Calculated properties

Q: What does DFT (PBE) give for ErDyMnB2 (erbium dysprosium manganese boride) (Pnma)?
A: The V/N is 17.1 A^3/atom.